First-principles data

formula & symmetry & theory & remark & result \\
\hline
BaCaSn$_2$O$_6$ & Pmn2$_1$ & DFT (r2SCAN) & - & linear pressure coefficient of E$_g$ 64.0 meV/GPa; calculated change in band gap per unit volumetric strain -10.0 eV; calculated direct band gap deformation potential ∂E$_g$,dir/∂ln V -10.2 eV; bulk modulus of elasticity 157 GPa \\
Sr$_2$Cu$_4$AlSi$_3$ & P-4m2 & DFT (r2SCAN) & - & d$_{NN}$(Cu–Si) 2.42 Å; d$_{NN}$(Cu–Al) 2.48 Å; d$_{NN}$(Sr–Si) 3.17 Å \\
Au$_2$MnGe & Pmma & DFT (r2SCAN) & - & volume 18 Å^3/atom \\
Sc3PtC & Imma & DFT (r2SCAN) & - & absorptive part of the interband relative permittivity at 0.5 eV 50; absorptive part of the interband relative permittivity at 0.75 eV 39; absorptive part of the interband relative permittivity at 1 eV 26; absorptive part of the interband relative permittivity at 1.25 eV 14; absorptive part of the interband relative permittivity at 1.5 eV 9.5; absorptive part of the interband relative permittivity at 2 eV 12 \\
Y$_3$SbS & Pnma & r²SCAN+rVV10 & - & net μ$_{spin}$ (SOC) 0.46 μB per formula unit \\
Tb$_6$NiBr$_{10}$ & P-1 & r²SCAN+rVV10 & - & mean Bader effective charge Q$_B$ of Tb 1.67 e; mean Bader effective charge Q$_B$ of Ni -2.65 e; mean Bader effective charge Q$_B$ of Br -0.74 e \\
Mg$_3$Ga$_4$Al & Pmma & DFT (r2SCAN) & - & volume 18 Å^3/atom \\
LaRu$_2$Ga$_2$ & I4/mmm & DFT (r2SCAN) & - & d$_{NN}$(Ru–Ga) 2.47 Å; d$_{NN}$(La–Ru) 3.25 Å \\
EuY$_2$S$_3$ & P-3m1 & hybrid DFT (HSE06) & - & calculated band-gap energy 0.0 eV \\
Rb$_6$AlAs$_3$ & P2$_1$/m & r²SCAN+rVV10 & - & enthalpy of formation -0.6 eV/atom \\
Ba$_2$TbWO$_6$ & C2/m & hybrid DFT (HSE06) & 4f levels left out & calculated band-gap energy 0.9 eV \\
BaSrAgGe3 & Fmmm & DFT (r2SCAN) & - & 5p orbital population per Ba atom (occupied states) 6.0; occupied Ba 5p band center relative to the Fermi level -13.64 eV; 4d orbital population per Ag atom (occupied states) 9.8; occupied Ag 4d band center relative to the Fermi level -5.37 eV; 4s orbital population per Ge atom (occupied states) 1.5; occupied Ge 4s band center relative to the Fermi level -8.66 eV \\
Hf$_6$WZn$_5$ & Cmmm & DFT (r2SCAN) & - & mean Bader effective charge Q$_B$ of Hf 1.18 e; mean Bader effective charge Q$_B$ of W -1.78 e; mean Bader effective charge Q$_B$ of Zn -1.06 e \\
PdPt$_6$Sb & P4/mmm & DFT (r2SCAN) & - & 400–700 nm absorption cross section per volume of a sphere in water in the small-particle limit 13 μm²/μm³; 700–1350 nm absorption cross section per volume of a sphere in water in the small-particle limit 3.7 μm²/μm³ \\
Zr$_3$Rh$_4$Sn & Pm & DFT (r2SCAN) & - & calculated band-gap energy (incl. SOC) 0.00 eV \\
Rb$_3$Al$_2$H$_9$ & P6$_3$/mmc & DFT (r2SCAN) & - & elastic stiffness constant C$_{11}$ 32.8 GPa; elastic stiffness constant C$_{12}$ 12.5 GPa; elastic stiffness constant C$_{13}$ 7.2 GPa; elastic stiffness constant C$_{33}$ 35.6 GPa; elastic stiffness constant C$_{44}$ 9.4 GPa \\